First-principles data

When tetrakis(ethylmethylamido)hafnium adsorbed on a full inhibitor layer of pyridine (bound by pyridine → pyridine*; 2.5 per nm²) on pristine Ru(0001) (1.57 nm² periodic slab model) is calculated with r2SCAN+rVV10 (remark: the inhibitors move aside, over an unknown barrier), the d$_{min}$(H_molecule–Ru_surface) is 2.91 angstrom, the height of the precursor Hf atom above the topmost heavy atom of the undisturbed layer is 3.5 angstrom and the Bader charge of the adsorbate is -0.02 e.